Simulation summary

r²SCAN on HSE06 geometries run on cubic Y2O3 (Ia-3), N on O's site next to a vacancy of Y, charge -3, spin 1/2, on the Y site with 6 O at a mean 2.28 Å, about C1 symmetry finished: net spin on all the N atoms = 0.90 electrons, net spin on all the O atoms = 0.09 electrons, net spin on all the Y atoms = 0.01 electrons